Computed values

α-cristobalite SiO2(101) with 4.9 single silanols per nm², reaction O-Si(SiCl3)Cl2* + H2O → O-Si(SiCl3)Cl(OH)* + HCl (co-reactant's ligand exchange; following O-H* + Si2Cl6 → O-Si(SiCl3)Cl2* + HCl; the grafted Si is bonded to one O of the surface; SiCl3 = trichlorosilyl), 1.63 nm² cell
functional: transition-state theory on HSE06-D3(BJ)//r²SCAN+rVV10
remark: r2SCAN+rVV10 missed its lab check on barriers
log10 of the surface reaction rate constant in s⁻¹, starting from the adsorbed state, at 300 °C: 7.4
log10 of the surface reaction rate constant in s⁻¹, starting from the adsorbed state, at 400 °C: 8.1

Ru(0001) (clean), band of the symmetric C-H stretch of CH3 bonded to C (one mode per cell) at the reacting site after the step EtSH → SEt* + H* (EtSH dissociates at a bond to H), in-plane cell area of 1.0 nm²
functional: rev-vdW-DF2
remark: the product may have lower forms
average length of the stretching bonds: 1.102 Å

N-for-O substitution in amorphous In-Zn oxide with 1 In to every 2 Zn, for E_F at the conduction band minimum and ½N2 and ½O2 reservoirs, at the oxygen site formerly bound to zinc at 1.95 and 2.03 Å and indium at 2.12 and 2.51 Å
functional: r²SCAN
remark: a learned potential made the glass; not checked against measurements, and a related check on crystals missed; a single hole may be bound too weakly; one site in one model
formation energy in charge state 0: 4.58 eV

complex of added F and an N dangling bond (two Si nearest neighbors) in the vicinity of the Si3N4/Si(001) interface, distance from interface 2 into the amorphous Si3N4: 0.6 Å
functional: r²SCAN
remark: one site in one model; the site was built around H, so may be tight; a lower structure may be missing; not checked against measurements
E_bind (isolated F atom reference, E_F = E_VBM(Si), > 0 if bound): 0.72 eV
E_bind (isolated F atom reference, E_F = E_V + E_g/2 of Si, > 0 if bound): 0.34 eV
fluorine binding energy referenced to the free atom for a Fermi level at the silicon conduction band edge (positive when bound): -0.04 eV